Computed values

SbVO4 (space group I4_1/a, no. 88) | HSE06 hybrid DFT | volume 12.0 Å³/atom
Ba2Sr2PbGeS8 (space group Pm, no. 6) | PET-OMat-S (machine-learned potential) | volume 29.0 Å³/atom
ordered Ta0.5Nb1.5Au (space group Imma, no. 74) | HSE06 hybrid DFT | volume 17.6 Å³/atom
perovskite BaHfS3 | GGA-PBEsol | volume 24.0 Å³/atom
Zn2Al3GaSe4S4 (space group P222) | SevenNet-l3i5 (machine-learned potential) | volume 22.9 Å³/atom
Ti2WP2 (space group P4/mbm, no. 127) | r2SCAN meta-GGA | volume 14.1 Å³/atom
Zr4Pd4In2BiSb (space group I-4, no. 82) | HSE06 hybrid DFT | volume 21.5 Å³/atom
V3Nb2Cr2 (space group C2/m, no. 12) | GGA-PBEsol | volume 13.7 Å³/atom
La3Ru2Cu4 (space group C2/m) | optB88-vdW | volume 21.4 Å³/atom
FeCo3Ga2 (space group P4/mmm, no. 123) | GGA-PBEsol | volume 11.3 Å³/atom
Rh2PtAl4 (space group C2/m) | r2SCAN+rVV10 | volume 14.7 Å³/atom
KHgSe (space group C2/m, no. 12) | r2SCAN meta-GGA | volume 31.0 Å³/atom
V8Mo3 (space group C2/m) | GGA-PBEsol | volume 13.5 Å³/atom
Rb2PdF3Br (space group Amm2) | SevenNet-0 (machine-learned potential) | volume 24.5 Å³/atom
RbAgI2 (space group I-4m2, no. 119) | GGA-PBEsol | volume 37.3 Å³/atom
Bi2In2Te5S (space group Pm, no. 6) | DFT-LDA | volume 29.8 Å³/atom
AgPb2ClBr4 (space group C2/m, no. 12) | r2SCAN meta-GGA | volume 28.3 Å³/atom
CaAuZn2Ga (space group Fmm2) | GGA-PBEsol | volume 19.1 Å³/atom
Mg3CdSn2O8 (space group Pm, no. 6) | r2SCAN meta-GGA | volume 11.6 Å³/atom
Hf3Zr3FeSe2 (space group P31m) | r2SCAN+rVV10 | volume 18.8 Å³/atom
Fe2Al (space group P-3m1, no. 164) | r2SCAN meta-GGA | volume 12.3 Å³/atom
Ni4PdSn (space group P-1, no. 2) | GGA-PBEsol | volume 12.5 Å³/atom
La4AgAl (space group P4/mmm) | r2SCAN+rVV10 | volume 29.4 Å³/atom
ordered Sn0.5Si0.5O2 (space group P6_3, no. 173) | rigid-ion Morse (force field) (remark: doubtful) | volume 22.5 Å³/atom